Calculated properties

| Crystal | System | Functional | Remark | E_seg of Ge from mid-film, negative = favorable [eV per Ge] |
|---|---|---|---|---|
| slab model of the monoclinic ZrO2 (-111) surface (P21/c, free-standing, 6 cation layers) | with 2 H2O taken up on each face, doped with 1 Ge for Zr per 44 Å² cell, dopants in the outermost cation layer | r2SCAN+rVV10 | this method missed its lab check | -0.653 |